compound  symmetry  case  theory  result
ordered Sr2Sb0.75As0.25  Amm2, orthorhombic  -  MACE-MPA-0 (machine-learned potential)  energy of formation -0.84 eV per atom
PdNi2Al  P4/mmm  -  PET-OMat-S (machine-learned potential)  volume 12.5 Å³ per atom
MgTiZrPd  Cmm2, orthorhombic  -  WC  density of states within about 0.4 eV of the Fermi level 0.709 states/eV per atom
beta-GaS  P63/mmc  started as P63/mmc  r2SCAN+D4  energy relative to the R-3m structure -4.86 meV/atom
VB3  R-3m, rhombohedral  -  r²SCAN  density of states within about 0.2 eV of the Fermi level 0.344 states/eV per atom; shear modulus (Hill average) 160.5 GPa; Young's modulus (Hill average) 390.6 GPa; elastic constant C11 578.0 GPa; elastic constant C12 103.5 GPa; elastic constant C13 182.8 GPa
Sr2AlAu  Amm2, orthorhombic  -  GGA-PBEsol  bulk modulus 34 GPa
V4Cr  R-3m, rhombohedral  -  r²SCAN  lattice constant a 4.152 Å; lattice constant c 12.87 Å; density 6.635 g/cm³; mean distance to the nearest neighbour 2.512 Å; shortest distance from V to its first shell of neighbours 2.500 Å; longest distance from V to its first shell of neighbours 2.931 Å
Ga2Al2P3Sb  R3m  -  MACE-MPA-0 (machine-learned potential)  bulk modulus 74 GPa
CuZnAs  P6_3mc, hexagonal  +0.8% equibiaxial strain in (11-20)  HSE06  energy relative to the unstrained cell 0.838 meV/atom; mean in-plane stress, positive in tension 0.900 GPa
ZrGeO4  Cmmm, orthorhombic  -  LDA  calculated smallest direct gap 1.269 eV
W2TiSi2C5  P3m1  -  PET-MAD-S 1.6 (machine-learned potential)  energy of formation 0.12 eV per atom
Hf2C  R-3m, rhombohedral  -  r²SCAN  resistivity from phonons at 300 K (in the basal plane) 31.00 μΩ cm; resistivity from phonons at 300 K (along c) 52.17 μΩ cm; electron-phonon coupling constant λ 0.709; electrons' mean free path at 300 K 4.185 nm
NiSe6IBr  P1, triclinic  -  MS1  mean electron mass 0.88 electron masses
Ga3NAs2  I-4m2, tetragonal  +1.5% equibiaxial strain in (001)  r²SCAN  lattice constant a 3.810 Å; lattice constant c 15.45 Å; density 5.522 g/cm³; mean distance to the nearest neighbour 2.261 Å; shortest distance from Ga to its first shell of neighbours 2.122 Å; strain normal to the (001) plane -1.430 %
Ti2CrN  R-3m, rhombohedral  with the lattice vectors of Zr2CrN  optB86b-vdW+SOC  net moment 1.05 μB per atom
Sc2GaAlN4  P4/mmm, tetragonal  -  HSE12  calculated band gap 1.97 eV